{"compound": "CHCHCC* dissociation into C2H2* and C2* on Mo(321)", "method": "RPBE//rev-vdW-DF2", "reaction barrier measured from the adsorbed reactant [eV]": 0.95}
{"compound": "splitting of chemisorbed SiHOH into adsorbed SiOH and a hydrogen adatom on Si-terminated Mo3Si(110)", "method": "RPBE//rev-vdW-DF2", "remark": "the top lies below the separated reactants or products", "reaction barrier measured from the adsorbed reactant [eV]": 0.21}
{"compound": "the reaction HBr* → Br* + H* on Si-terminated C54-TiSi2(111) precovered with 18.4 Si per nm²", "system": "1.36 nm² cell", "method": "optB88-vdW//rev-vdW-DF2", "remark": "the same calculation in rev-vdW-DF2 missed its lab check on clean surfaces' barriers; the surface itself rearranges; the layer rearranges into a lower form than its reference; an adsorbed state may be short-lived; the layer is metastable; a lower path, on which other bonds change too, may exist", "reaction barrier measured from the adsorbed reactant [eV]": 0.52, "reverse reaction barrier with respect to separately adsorbed products [eV]": 2.91}
{"compound": "the reaction chain-C6* → 2 CCC* on Al/Sc-terminated Al3Sc(111)", "system": "chain-C6: a chain of bare carbon atoms", "method": "optB88-vdW//rev-vdW-DF2", "remark": "the same calculation in rev-vdW-DF2 missed its lab check", "reaction barrier measured from the adsorbed reactant [eV]": 1.37}
{"compound": "reaction Al(N(CH3)2)2(iPr-amd)* → Al(N(CH3)2)2* + iPr-amd* on Al/Co-terminated CoAl(110)", "system": "iPr-amd: N,N'-diisopropylacetamidinate", "method": "optB88-vdW//rev-vdW-DF2", "remark": "the same calculation in rev-vdW-DF2 missed its lab check", "reaction barrier measured from the adsorbed reactant [eV]": 0.24, "E_TS − E(gas-phase reactant) [eV]": -1.90}
{"compound": "fragmentation of adsorbed CHCC into CH and C2 adspecies on Al-terminated RuAl(100)", "method": "rev-vdW-DF2", "remark": "this method missed its lab check", "reaction barrier measured from the adsorbed reactant [eV]": 1.91}
{"compound": "the reaction cyclo[C(CH2CH3)CH2CH2CH2CH]* → cyclo[C(CH2CH3)CH2CH2CHCH]* + H* on Ir(211)", "method": "r2SCAN+rVV10//rev-vdW-DF2", "remark": "the same calculation in rev-vdW-DF2 missed its lab check", "reaction barrier measured from the adsorbed reactant [eV]": 0.24, "E_TS − E(gas-phase reactant) [eV]": -2.54}
{"compound": "the reaction SiHCl2* → SiHCl* + Cl* on Co/Si-terminated CoSi2(110)", "method": "r2SCAN+rVV10//rev-vdW-DF2", "remark": "the same calculation in rev-vdW-DF2 missed its lab check", "reaction barrier measured from the adsorbed reactant [eV]": 0.35}
{"compound": "surface reaction SiBr4(a) → SiBr3(a) + Br(a) on the Si termination of hexagonal MoSi2(10-11)", "method": "r2SCAN+rVV10//rev-vdW-DF2", "remark": "the same calculation in rev-vdW-DF2 missed its lab check; the surface itself rearranges", "reaction barrier measured from the adsorbed reactant [eV]": 0.68, "E_TS − E(gas-phase reactant) [eV]": 0.13}
{"compound": "reaction Rh(cod)(Cp)* → Rh(cyclo[CCH2CH2CHCHCH2CH2CH])(Cp)* + H* on Rh(211)", "system": "cod: 1,5-cyclooctadiene", "method": "rev-vdW-DF2", "remark": "this method missed its lab check", "reaction barrier measured from the adsorbed reactant [eV]": 0.34, "E_TS − E(gas-phase reactant) [eV]": -2.82}
{"compound": "CH3N(a) → CH2N(a) + H(a) on NiAl(110)-Al/Ni", "method": "RPBE//rev-vdW-DF2", "reaction barrier measured from the adsorbed reactant [eV]": 1.11}
{"compound": "*BCl2 → *BCl + *Cl over W(110)", "method": "optB88-vdW//rev-vdW-DF2", "remark": "the same calculation in rev-vdW-DF2 missed its lab check", "reaction barrier measured from the adsorbed reactant [eV]": 0.04}